RPBE ΔSCF on r2SCAN+rVV10 geometries predicts that a surface Ta atom (bonded to 3 N, and to C of the adsorbate; level with the adsorbate-free surface's top heavy atom) beside reacted HCOOH (split into CH2O (on Ta) and O (on Ta)) on bare θ-TaN(0001), ending in Ta (coverage 1.12 per nm²) (remark: its lab check passed, but had no case like this; the surface is metastable, as it has a lower form; other products may be lower) has a Ta 4f7/2 binding energy shift relative to the substrate peak of -0.94 eV.